First-principles data

compound  symmetry  system  method  remark  result
RhAgTe2  R-3m  -  r2SCAN meta-GGA  -  elastic constant C33 178.1 GPa; elastic constant C44 4.07 GPa; ν (Hill average) 0.394
Co3Si  Pm-3m  (111) in-plane biaxial strain of +0.75%  TPSS  -  DOS within ~0.2 eV of E_F 1.360 states/eV per atom; average Fermi velocity 1.683 10⁵ m/s; spin polarization around the Fermi energy -73.73 %; largest local spin magnetic moment μ_spin 1.076 μB
Ag2RbCsSe2  P4mm  -  r²SCAN+D3(BJ)  doubtful  ε_s 11.6
Fe3V  Pm-3m  +0.5% uniaxial deformation along [111]  SCAN  doubtful  cell volume per atom 11.8 Å3/atom
Al6Zn2Rh  P-62m  -  HISS  -  polycrystalline shear modulus in the Voigt-Reuss-Hill approximation 39.85 GPa; VRH-averaged elastic modulus E 105.3 GPa; elastic constant C11 225.2 GPa; elastic constant C12 68.02 GPa; elastic constant C13 53.68 GPa; elastic constant C33 123.7 GPa
V2YLaO8  I-4m2  -  LDA+U  doubtful  directionally averaged hole effective mass (harmonic mean) 1.426 m_e
ZnCd2MgS4  P-42m  -  HSE06 hybrid DFT  doubtful: it includes the strain energy of another functional's geometry  ΔH_f -0.98 eV/atom
tetragonal MnN  -  +3% uniaxial deformation along [110]  PBEsol+SOC  -  calculated E_g 0.00 eV